First-principles data

We ran PET-OMat-S (machine-learned potential) on tetragonal Ag2CdGeTe4 in I-4 and found that its E_form is -0.19 eV/atom.

We ran DFT-r2SCAN on the (010) surface of In2MnZr2Se6 in C2/m (11.3 Å film) and found that its average nearest-neighbor distance ⟨d_NN⟩ is 2.671 Å, its z_max − z_min of the slab's atomic positions is 11.29 Å and its minimum distance between any two atoms is 2.526 Å.

We ran DFT-r2SCAN on the (11-20) rhombohedral CaPtZn2 surface in R3m (6.5 Å film) and found that its N(E) within ~0.2 eV of E_F is 0.410 states/eV per atom.

We ran DFT-r2SCAN on a neutral Rh vacancy in Nb2RhAu2 in Immm (35-atom cell) and found that its N(E) within ~0.4 eV of E_F is 0.765 states/eV per atom.